| Formula | System | Functional | Remark | Result |
|---|---|---|---|---|
| amorphous SiO2 with a surface F density of 4.1 nm⁻² | reaction F* + MoCl5 → Cl* + MoFCl4, 1.45 nm² supercell, gas pressure 10 Pa | transition-state theory on optB88-vdW//r²SCAN+rVV10 | r2SCAN+rVV10 missed its lab check on sticking probabilities; one patch of a glass that a learned potential made; the slab has a lower form | Arrhenius activation energy for reaction from the adsorbed state (250 °C) 1.20 eV; decadic logarithm of the rate coefficient in s⁻¹ for reaction out of the adsorbed state at 250 °C 0.4; log kb (base 10, backward reaction, s⁻¹) at 250 °C 7.9; log10 of the probability of reaction per gas-surface collision at 250 °C -9.8 |
| amorphous Si3N4 with 4.3 NH2 and 4.3 NH per nm² | reaction Ru(tmm)(CO)3 → Ru(tmm)(CO)2* + CO (Ru(tmm)(CO)3 = tricarbonyl(trimethylenemethane)ruthenium) at a full inhibitor layer of butanal (bound by butanal → C4H8O*; 0.9 per nm²), 1.16 nm² cell, gas at 10 Pa | transition-state theory on HSE06-D3(BJ)//r²SCAN+rVV10 | not checked against measurements; an unconfirmed saddle; its edge-sharing tetrahedra may be unusually reactive; one patch of a glass that a learned potential made; the slab has a lower form; with estimated vibrations | Arrhenius activation energy for reaction from the adsorbed state (250 °C) 1.72 eV; decadic logarithm of the rate coefficient in s⁻¹ for reaction out of the adsorbed state at 250 °C -3.0; log kb (base 10, backward reaction, s⁻¹) at 250 °C 2.2; log10 of the probability of reaction per gas-surface collision at 250 °C -13.8 |
| TiN(100) (clean surface) | reaction [C2H3O2]* + MoO2Br2 → Br* + [C2H3O2]MoO2Br* at a full inhibitor layer of acetic acid (bound by AcOH → C2H3O2* + ½ H2; 5.6 per nm²), 1.78 nm² supercell, gas pressure 10 Pa | transition-state theory on rev-vdW-DF2//r²SCAN+rVV10 | not checked against measurements; from a constrained structure, not a true saddle; the adsorbed precursor is ionized, so this holds only at about one per cell; the constraint may raise the top; with estimated vibrations | Arrhenius activation energy for reaction from the adsorbed state (400 °C) 1.44 eV; decadic logarithm of the rate coefficient in s⁻¹ for reaction out of the adsorbed state at 400 °C 0.3; log10 of the site-normalized forward reaction rate in s⁻¹ at 400 °C, treating the reaction as irreversible -8.8 |
| a-HfO2 (6.7 OH/nm²) | reaction O-H* + MoO2Cl2 → O-MoO2Cl* + HCl, 1.19 nm² supercell, gas pressure 10 Pa | transition-state theory on r²SCAN+rVV10 | this method missed its lab check on sticking probabilities; a lower path may exist; one patch of a glass that a learned potential made; with estimated vibrations | Arrhenius activation energy for reaction from the adsorbed state (250 °C) 0.74 eV; log10(A / s⁻¹) for the reaction from the adsorbed state at 250 °C 13.4; decadic logarithm of the rate coefficient in s⁻¹ for reaction out of the adsorbed state at 250 °C 6.2; log kb (base 10, backward reaction, s⁻¹) at 250 °C 12.1; log10 of the probability of reaction per gas-surface collision at 250 °C 0.0 |
| a-Al2O3 (7.2 OH/nm²) | reaction O-H* + Mo(NMe2)4 → O-Mo(NMe2)3* + HNMe2 (Mo(NMe2)4 = tetrakis(dimethylamido)molybdenum) at a full inhibitor layer of acetylacetone (enol) (bound by Hacac + OH* → C5H7O2* + H2O; 3.6 per nm²), less one molecule per cell,, 1.11 nm² supercell, gas pressure 10 Pa | transition-state theory on HSE06-D3(BJ)//r²SCAN+rVV10 | not checked against measurements; one patch of a glass that a learned potential made; the slab has a lower form; with estimated vibrations | Arrhenius activation energy for reaction from the adsorbed state (250 °C) 2.05 eV; decadic logarithm of the rate coefficient in s⁻¹ for reaction out of the adsorbed state at 250 °C -10.3; log kb (base 10, backward reaction, s⁻¹) at 250 °C 9.8; log10 of the probability of reaction per gas-surface collision at 250 °C -22.4 |
| bare Cu(111) slab | reaction Hf(MeCp)2Me(OMe) → Hf(MeCp)2(OMe)* + Me* (Hf(MeCp)2Me(OMe) = methoxo(methyl)bis(methylcyclopentadienyl)hafnium), 1.48 nm² supercell, gas pressure 10 Pa | transition-state theory on r²SCAN+rVV10 | this method missed its lab check on sticking probabilities; from a constrained structure, not a true saddle; with estimated vibrations | Arrhenius activation energy for reaction from the adsorbed state (250 °C) 0.47 eV; log10(A / s⁻¹) for the reaction from the adsorbed state at 250 °C 10.9; decadic logarithm of the rate coefficient in s⁻¹ for reaction out of the adsorbed state at 250 °C 6.4; log kb (base 10, backward reaction, s⁻¹) at 250 °C 7.1; log10 of the site-normalized forward reaction rate in s⁻¹ at 250 °C, treating the reaction as irreversible 3.2 |
| bare Ru(0001) | reaction HfCp(OMe)3 → Hf(C5H5)(OMe)2* + OMe* (HfCp(OMe)3 = (cyclopentadienyl)trimethoxohafnium) at a full inhibitor layer of acetic acid (bound by AcOH → C2H3O2* + ½ H2; 7.6 per nm²), 1.57 nm² cell, gas at 10 Pa | transition-state theory on rev-vdW-DF2//r²SCAN+rVV10 | not checked against measurements; from a constrained structure, not a true saddle; the inhibitors move aside, over an unknown barrier; with estimated vibrations | Arrhenius activation energy for reaction from the adsorbed state (250 °C) 4.44 eV; decadic logarithm of the rate coefficient in s⁻¹ for reaction out of the adsorbed state at 250 °C -33.7; log10 of the probability of reaction per gas-surface collision at 250 °C -48.8 |
| bare W(110) slab | reaction [C4H10O3P]H* + Hf(MeCp)2Me(OMe) → [C4H10O3P]Hf(MeCp)2(OMe)* + CH4 (Hf(MeCp)2Me(OMe) = methoxo(methyl)bis(methylcyclopentadienyl)hafnium) at a full inhibitor layer of butylphosphonic acid (bound by BuPO3H2 → PC4H10O3* + ½ H2; 5.4 per nm²), less one molecule per cell,, 1.48 nm² supercell, gas pressure 10 Pa | transition-state theory on optB88-vdW//r²SCAN+rVV10 | not checked against measurements; the reference layer relaxed to a lower form; with estimated vibrations | Arrhenius activation energy for reaction from the adsorbed state (250 °C) 1.32 eV; decadic logarithm of the rate coefficient in s⁻¹ for reaction out of the adsorbed state at 250 °C -3.0; log10 of the probability of reaction per gas-surface collision at 250 °C -14.5 |
| amorphous TiO2 with 4.1 OH per nm² | reaction O-H* + Ru(tmm)(CO)3 → O-Ru(CO)3(tmm·H)* (Ru(tmm)(CO)3 = tricarbonyl(trimethylenemethane)ruthenium) at a full inhibitor layer of trimethoxy(propyl)silane (bound by Si(nPr)(OMe)3 + H* → SiC5H13O2* + CH4O; 2.0 per nm²), less one molecule per cell,, 1.46 nm² cell, gas at 10 Pa | transition-state theory on r²SCAN+rVV10 | not checked against measurements; one patch of a glass that a learned potential made; with estimated vibrations | Arrhenius activation energy for reaction from the adsorbed state (250 °C) 1.19 eV; log10(A / s⁻¹) for the reaction from the adsorbed state at 250 °C 12.5; decadic logarithm of the rate coefficient in s⁻¹ for reaction out of the adsorbed state at 250 °C 1.0; log kb (base 10, backward reaction, s⁻¹) at 250 °C 2.2; log10 of the site-normalized forward reaction rate in s⁻¹ at 250 °C, treating the reaction as irreversible -5.6 |
| hydroxylated monoclinic ZrO2(-111) with 4.5 bridging OH nm⁻² | reaction Ru(PhEt)(Et-chd) → Ru(PhEt)* + Et-chd (Ru(PhEt)(Et-chd) = (1-ethyl-1,4-cyclohexadiene)(ethylbenzene)ruthenium), 1.33 nm² supercell, gas pressure 10 Pa | transition-state theory on optB88-vdW//r²SCAN+rVV10 | r2SCAN+rVV10 missed its lab check on sticking probabilities; a lower path may exist; a structure isn't fully relaxed; with estimated vibrations | Arrhenius activation energy for reaction from the adsorbed state (250 °C) 2.16 eV; decadic logarithm of the rate coefficient in s⁻¹ for reaction out of the adsorbed state at 250 °C -7.9; log kb (base 10, backward reaction, s⁻¹) at 250 °C -1.2; log10 of the probability of reaction per gas-surface collision at 250 °C -15.8 |
| disordered RuO2 layer on Ru(0001), with 3.8 OH per nm² (a model of ruthenium's native oxide) | reaction O-H* + SiMe2(NMe2)2 → O-SiMe2(NMe2)* + HNMe2 (SiMe2(NMe2)2 = bis(dimethylamino)dimethylsilane), 1.57 nm² supercell, gas pressure 10 Pa | transition-state theory on optB88-vdW//r²SCAN+rVV10 | r2SCAN+rVV10 missed its lab check on sticking probabilities; a higher saddle may lie on the way; includes a change of the surface's moments; includes a rearrangement of the surface; its electronic state is in doubt; one patch of a glass that a learned potential made; with estimated vibrations | Arrhenius activation energy for reaction from the adsorbed state (250 °C) 0.54 eV; decadic logarithm of the rate coefficient in s⁻¹ for reaction out of the adsorbed state at 250 °C 9.1 |
| bare Mo(110) slab | reaction SiH3(NiPr2) → SiH2(NiPr2)* + H* (SiH3(NiPr2) = (diisopropylamino)silane) at a full inhibitor layer of aniline (bound by aniline → C6H6N* + ½ H2; 2.6 per nm²), 1.54 nm² supercell, gas pressure 10 Pa | transition-state theory on optB88-vdW//r²SCAN+rVV10 | not checked against measurements; with estimated vibrations | Arrhenius activation energy for reaction from the adsorbed state (250 °C) 1.43 eV; decadic logarithm of the rate coefficient in s⁻¹ for reaction out of the adsorbed state at 250 °C -1.8; log10 of the probability of reaction per gas-surface collision at 250 °C -13.5 |